Simulation summary

CaAuInGa in C2/m, at 4.5 GPa / r²SCAN / unit-cell parameter a 10.33 Å / b 4.459 Å / c 7.084 Å / mass per unit volume 8.585 g cm⁻³ / average nearest-neighbor distance 2.760 Å / shortest Ga–X distance (X in the first shell) 2.611 Å